{"compound": "sigma-5 (210)[001] symmetric tilt grain boundary in fcc Ir with Zn impurity", "system": "one solute atom per 0.83 nm²", "method": "DFT-PBEsol", "remark": "the same calculation in r2SCAN missed its lab check", "lowest segregation energy, referenced to a substitutional site in bulk Ir (negative values favour segregation) [eV]": -0.44}